Simulation summary

| Crystal | System | Functional | Remark | Result |
|---|---|---|---|---|
| amorphous SiO2 with 4.1 OH per nm² | reaction [C2H3O2]* + Ru(C6H6)(chd) → [C2H3O2]Ru(C6H6)* + chd (Ru(C6H6)(chd) = (benzene)(1,3-cyclohexadiene)ruthenium) at a full inhibitor layer of acetic acid (bound by AcOH + OH* → C2H3O2* + H2O; 3.4 per nm²), 1.45 nm² cell | r2SCAN+rVV10 | not checked against measurements; one patch of a glass that a learned potential made; the slab has a lower form | reaction energy to the fully separated products, referenced to the separated reactants 2.66 eV |
| amorphous HfO₂ with 6.7 OH/nm² | reaction O-H* + Ta(NMe2)5 → O-Ta(NMe2)4* + HNMe2 (first ligand exchange), 1.19 nm² cell | HSE06-D3(BJ)//r2SCAN+rVV10 | not checked against measurements; one patch of a glass that a learned potential made | reaction energy with both reactants and products at infinite separation -1.80 eV; ΔE_rxn from the separated reactants to the separated products, at the most favourable site found -2.24 eV; reaction energy ΔE, separated reactants → adsorbed products (before desorption) -1.95 eV; desorption energy of the gaseous product 0.15 eV |
| Ta(NH)Br* → Ta(NH)* + Br* on the N-terminated ε-TaN(101̄1) surface | - | r2SCAN+rVV10//rev-vdW-DF2 | this method puts whole depositions too far uphill | reaction energy relative to isolated adsorbed species, without coadsorbate interactions 0.24 eV |
| WF₅* → WF₄* + F* on W(110) | - | r2SCAN+rVV10//rev-vdW-DF2 | this method puts whole depositions too far uphill | reaction energy relative to isolated adsorbed species, without coadsorbate interactions -0.55 eV |
| reaction MoH2(Cp)* → MoH(Cp)* + H* on Mo(321) | - | RPBE//rev-vdW-DF2 | this method puts whole depositions too far uphill | reaction energy relative to isolated adsorbed species, without coadsorbate interactions -0.21 eV |
| dissociation of MoO₂(HCl)(NH)Cl* into MoO₂(NH)Cl* and HCl* on Mo/N-terminated β-Mo₂N(001) | - | optB88-vdW//rev-vdW-DF2 | this method puts whole depositions too far uphill; the program warned about an electronic state | reaction energy relative to isolated adsorbed species, without coadsorbate interactions -0.07 eV |
| pristine Pt(111) | reaction Hf(NMe2)4 → C8H23HfN4* + H* (by C-H scission; Hf(NMe2)4 = tetrakis(dimethylamido)hafnium) at a full inhibitor layer of 3-hexyne (bound by hexyne → C6H9* + ½ H2; 3.0 per nm²), 1.67 nm² cell | rev-vdW-DF2//r2SCAN+rVV10 | not checked against measurements; a product has no bond to the surface, and might desorb | ΔE_rxn (separated reactants → adsorbed products) 0.46 eV |
| the reaction CCHC* → CHC* + C* on Ru(10-11) | - | rev-vdW-DF2 | not checked against measurements | reaction energy relative to isolated adsorbed species, without coadsorbate interactions -0.81 eV |
| decomposition of surface-bound C₂H₅ to surface-bound CH₃ and CH₂ on silicon-terminated C54-TiSi₂(111) | - | rev-vdW-DF2 | not checked against measurements | reaction energy relative to isolated adsorbed species, without coadsorbate interactions 0.29 eV |
| dissociation of adsorbed Al(CH₃CH(CH₂)CH₃)2Cl into adsorbed Al(CH₃CH(CH₂)CH₃)Cl and CH₃CH(CH₂)CH₃ on Al-terminated Al₃Ti(110) | - | rev-vdW-DF2 | this method puts whole depositions too far uphill | reaction energy relative to isolated adsorbed species, without coadsorbate interactions -0.17 eV |
| RuAl(110) with a terrace Br coverage of 1.0 nm⁻² | etch step *Al + *Br → AlBr(g) (the Al is an adatom, and takes Br from the terrace), 1.00 nm² cell | rev-vdW-DF2//r2SCAN+rVV10 | not checked against measurements; its electronic state is in doubt; r2SCAN+rVV10's magnetism here may be an artefact | ΔE_rxn including desorption of the products 3.07 eV; ΔE_rxn (to adsorbed products) 0.06 eV; product desorption energy 3.02 eV |
| reaction Ir(cyclo[C(CHCH3)CHCHCHCH])* → Ir* + cyclo[C(CHCH3)CHCHCHCH]* on Ir(111) precovered with 5.8 O per nm² | 1.03 nm² cell | RPBE//rev-vdW-DF2 | this method puts whole depositions too far uphill | reaction energy relative to isolated adsorbed species, without coadsorbate interactions 0.42 eV |
| reaction C2H4* → 2 CH2* on Si-terminated hexagonal MoSi2(10-11) | - | RPBE//rev-vdW-DF2 | not checked against measurements | reaction energy relative to isolated adsorbed species, without coadsorbate interactions -0.14 eV |
| amorphous Si₃N₄, surface groups: 4.3 NH₂/nm² + 4.3 NH/nm² | reaction WF6 → WF5* + F* at a full inhibitor layer of acetylacetone (enol) (bound by Hacac + NH2* → C5H7O2* + NH3; 3.4 per nm²), 1.16 nm² cell | rev-vdW-DF2//r2SCAN+rVV10 | not checked against measurements; its edge-sharing tetrahedra may be unusually reactive; one patch of a glass that a learned potential made; the slab has a lower form | ΔE_rxn (separated reactants → adsorbed products) 0.50 eV |
| pristine Cu(111) surface | reaction MoCl4* → MoCl3* + Cl* (further dissociation; following MoCl5 → MoCl4* + Cl*; the grafted Mo is bonded to three Cu of the surface), 0.88 nm² cell | rev-vdW-DF2//r2SCAN+rVV10 | not checked against measurements | reaction energy ΔE 0.43 eV |
| amorphous SiO₂ containing one OH for every six silicon atoms (simulated as Si₃₆O₇₅H₆) | reaction Si-OH + HF → Si-F + H2O of one molecule with one Si-OH bond, at one 1.62 Å bond picked for a low transition state, with the attacked Si bonded to 4 O, and the leaving O to 1 H and 1 Si at an angle of 122° to the bond | r2SCAN+rVV10 | this method missed its lab check on reaction energies; the glass is a bond-switching model; counted from a lower form of the glass | reaction energy (relative to the gas-phase molecule and pristine glass, by-product in the gas phase, negative if exothermic) -0.26 eV |
| mono-H-terminated Si(111), one H per top-layer Si | etch step (*Si)3SiF + F(g) → (*Si)2SiF2 + *Si• (F• breaking the Si-Si back bond), 1.15 nm² cell | RPBE//r2SCAN+rVV10 | not checked against measurements | reaction energy relative to the separated reactants -3.12 eV |
| reaction CH₃C(CH₂)NC(CH₃)NC(CH₂)CH₃* → CH₃C(CH₂)NC(CH₃)NCCH₃* + CH₂* on Ni-terminated δ-Ni₂Si(100) (axes b < a < c) | - | optB88-vdW//rev-vdW-DF2 | not checked against measurements | reaction energy relative to isolated adsorbed species, without coadsorbate interactions 1.23 eV |
| TiN (100), bare | reaction RuO4 → RuO3* + O* at a full inhibitor layer of trimethoxy(phenyl)silane (bound by SiPh(OMe)3 → SiC8H11O2* + CH3O*; 1.1 per nm²), less one molecule per cell,, 1.78 nm² cell | r2SCAN+rVV10 | not checked against measurements; other bonds change too | ΔE_rxn (separated reactants → adsorbed products) -9.31 eV |
| CH₂CCH₂_ads → CH₂CCH_ads + H_ads on aluminum-terminated theta-phase CuAl₂(001) | - | optB88-vdW//rev-vdW-DF2 | not checked against measurements | reaction energy relative to isolated adsorbed species, without coadsorbate interactions 0.18 eV |
| CCCC* dissociation into CCC* and C* on the Al/Sc-terminated Al₃Sc(111) surface | - | optB88-vdW//rev-vdW-DF2 | not checked against measurements; an adsorbed atom has sunk below the surface | reaction energy relative to isolated adsorbed species, without coadsorbate interactions -0.70 eV |
| dissociation of adsorbed cyclo[CH(SiCl)CHCHCHCH] into cyclo[CH(Si)CHCHCHCH]* and Cl* on Co/Si-terminated CoSi(100) | - | r2SCAN+rVV10//rev-vdW-DF2 | not checked against measurements; the slab's lower magnetic state isn't used | reaction energy relative to isolated adsorbed species, without coadsorbate interactions 0.25 eV |
| reaction Rh(cod)(Cp)* → Rh(Cp)* + cod* on Rh(211) | cod: 1,5-cyclooctadiene | r2SCAN+rVV10//rev-vdW-DF2 | this method puts whole depositions too far uphill; the slab's lower magnetic state isn't used | reaction energy relative to isolated adsorbed species, without coadsorbate interactions -1.62 eV |
| Ge(001)-(2×1) with all other surface sites capped by H | reaction SiH2Cl* + H* → SiH2* + HCl(g) (elimination from an adsorbed fragment; the group's Cl leaves with the other site's H) at neighbouring atoms of two dimers in one row (Ge-SiH2Cl and Ge-H), 2.56 nm² cell | RPBE//r2SCAN+rVV10 | not checked against measurements | reaction energy to separated products at the most favourable site found 1.44 eV |
| amorphous Al₂O₃ with 7.2 OH/nm² | reaction C3H7Cl2Si* + H2 → C3H8Cl2Si + H* at a full inhibitor layer of trichloro(propyl)silane (bound by Si(nPr)Cl3 + H* → SiC3H7Cl2* + HCl; 2.7 per nm²), 1.11 nm² cell | rev-vdW-DF2//r2SCAN+rVV10 | r2SCAN+rVV10 missed its lab check on layers' densities and losses; one patch of a glass that a learned potential made; other bonds change too; the slab has a lower form | ΔE_rxn (separated reactants → adsorbed products) 1.26 eV; reaction energy to the fully separated products, referenced to the separated reactants 2.01 eV; desorption energy of the gaseous by-product 0.75 eV |
| AlN(0001), with NH2 on three in four of the top Al atoms and NH3 on the rest | reaction N-H* + Hf(NO3)4 → N-Hf(NO3)3* + HNO3, 1.00 nm² cell | ωB97M-V//r2SCAN+rVV10 | not checked against measurements; the polar slab has an unscreened field | reaction energy to the fully separated products, referenced to the separated reactants -0.46 eV |
| reaction dmap* → CH3CHCH2N(CH3)CH3* + O* on Ni/Si-terminated NiSi(111) | dmap: 1-dimethylamino-2-propoxide | RPBE//rev-vdW-DF2 | not checked against measurements | reaction energy relative to isolated adsorbed species, without coadsorbate interactions -1.12 eV |
| pristine Si₀.₅Ge₀.₅(100) with tilted dimers in a p(2×2) arrangement | reaction PH2(tBu) → PH(tBu)* + H* (PH2(tBu) = (tert-butyl)phosphine), 1.22 nm² cell | r2SCAN+rVV10 | not checked against measurements; one random arrangement of the alloy | ΔE_rxn (separated reactants → adsorbed products) -2.02 eV |
| CH₃I* → CH₃* + I* on Ni(111) | - | r2SCAN+rVV10//rev-vdW-DF2 | not checked against measurements | reaction energy relative to isolated adsorbed species, without coadsorbate interactions -1.82 eV |
| surface reaction IrF₂* + H* ⟶ IrF* + HF* on the Al/Ir-terminated IrAl(110) slab | - | r2SCAN+rVV10//rev-vdW-DF2 | this method puts whole depositions too far uphill | reaction energy relative to isolated adsorbed species, without coadsorbate interactions 0.64 eV |
| clean GaAs (110) | reaction In(CH3)3(g) → In(CH3)2* + CH3* (dissociative adsorption; In(CH3)2 goes to the As atom and CH3 to the Ga atom) at two top atoms that surface each other across a trough (bare Ga and bare As), 1.35 nm² cell | HSE06-D3(BJ)//r2SCAN+rVV10 | not checked against measurements | reaction energy from separated reactants to product -1.65 eV |
| dissociation of adsorbed SiCl₂I into adsorbed SiCl₂ and an adsorbed I atom on Si-terminated MnP-type RhSi(011) (axes b < a < c) | - | RPBE//rev-vdW-DF2 | not checked against measurements | reaction energy relative to isolated adsorbed species, without coadsorbate interactions -0.43 eV |